DFT results

DFT (PBEsol) gives Sn6SSe3Te2 (P3m1) a lowest zone-center optical phonon frequency (negative if imaginary) of 19.33 cm^-1.
DFT (r2SCAN) gives Cd4Se3Te (P3m1) (+3% [0001] uniaxial strain) a lowest zone-center optical phonon frequency (negative if imaginary) of 25.63 cm^-1.
DFT (LDA) predicts that trigonal tellurium (P3121) (-1.5% isotropic strain within the (11-20) plane) has a lowest zone-center optical phonon frequency (negative if imaginary) of 78.16 cm^-1.
DFT (PBE) predicts that magnesium tin nitride (R3m) (at the lattice parameters of MgGeN2) has a lowest zone-center optical phonon frequency (negative if imaginary) of 84.17 cm^-1.
MACE-MPA-0 (machine-learned potential) gives SrPbHfTiO6 (Pmmm) a lowest zone-center optical phonon frequency (negative if imaginary) of -240.9 cm^-1.
DFT (PBEsol) predicts that CaAg2O2 (I41/amd) has a lowest zone-center optical phonon frequency (negative if imaginary) of -131.2 cm^-1, an average high-frequency dielectric constant of 6.723 and a n_∞ (orientational average) of 2.593.
DFT (r2SCAN) gives zircon-type lutetium orthovanadate (I41/amd) a lowest zone-center optical phonon frequency (negative if imaginary) of 96.93 cm^-1.
r²SCAN+rVV10 gives indium monotelluride (P63/mmc) a lowest zone-center optical phonon frequency (negative if imaginary) of 15.50 cm^-1.
DFT (LDA) gives fluorite-type cobalt disilicide (Fm-3m) a lowest zone-center optical phonon frequency (negative if imaginary) of 344.6 cm^-1.
PBE+D3(BJ) gives TiPtS2Se2 (P2/m) a lowest zone-center optical phonon frequency (negative if imaginary) of -199.5 cm^-1.
SevenNet-l3i5+D3(BJ) (machine-learned potential) gives CdZnO2 (R3m) (+1% (11-20) biaxial strain, out-of-plane dimension fixed) a lowest zone-center optical phonon frequency (negative if imaginary) of 63.85 cm^-1.
rev-vdW-DF2 gives WMoTe4 (P-6m2) (-2.25% (0001) biaxial strain, out-of-plane dimension fixed) a lowest zone-center optical phonon frequency (negative if imaginary) of 26.90 cm^-1.
PET-MAD-S 1.6 (machine-learned potential) gives MoSn3S8 (R-3m) a lowest zone-center optical phonon frequency (negative if imaginary) of 46.80 cm^-1.
MACE-MPA-0 (machine-learned potential) gives BaAu2Se4 (I41/a) (remark: doubtful: it relaxed to a cell whose proportions differ from the given one's by over 8%) a lowest zone-center optical phonon frequency (negative if imaginary) of 35.02 cm^-1.
MACE-MPA-0+D3(BJ) (machine-learned potential) gives Al8P3As5 (P2) a lowest zone-center optical phonon frequency (negative if imaginary) of 91.66 cm^-1.
PBE+D3(BJ) gives Mo2S3Te (P3m1) (uniaxially strained by +1.5% along [0001], zero transverse strain) a lowest zone-center optical phonon frequency (negative if imaginary) of 30.86 cm^-1.
CHGNet 0.3.0 (machine-learned potential) predicts that Sr2NbSnO6 (P4/mmm) has a lowest zone-center optical phonon frequency (negative if imaginary) of -95.03 cm^-1.
PET-OMAD-S (machine-learned potential) gives magnesium germanium nitride (P3m1) (+1% isotropic strain within the (0001) plane) a lowest zone-center optical phonon frequency (negative if imaginary) of 158.1 cm^-1.
DFT (PBEsol) gives AlB2-type scandium diboride (P6/mmm) (+2% [11-20] uniaxial strain) a lowest zone-center optical phonon frequency (negative if imaginary) of 418.7 cm^-1.
MACE-MPA-0 (machine-learned potential) gives RuPtNiAl3 (P4mm) a lowest zone-center optical phonon frequency (negative if imaginary) of 83.64 cm^-1.
DFT (PBEsol) predicts that Mg2SnSiO6 (Cm) has a lowest zone-center optical phonon frequency (negative if imaginary) of 66.67 cm^-1, an average high-frequency dielectric constant of 3.430 and a n_∞ (orientational average) of 1.852.
DFT (PBEsol) gives CaMgAsI (Pmm2) a lowest zone-center optical phonon frequency (negative if imaginary) of 32.53 cm^-1, an average high-frequency dielectric constant of 5.513 and a n_∞ (orientational average) of 2.348.
PBE+D3(BJ) predicts that SnPtS4 (P2/m) (-2.25% isotropic strain within the (001) plane) has a lowest zone-center optical phonon frequency (negative if imaginary) of 102.5 cm^-1.
DFT (PBEsol) predicts that NbSF2 (P4/mmm) (-4.5% isotropic strain within the (001) plane) has a lowest zone-center optical phonon frequency (negative if imaginary) of 157.7 cm^-1.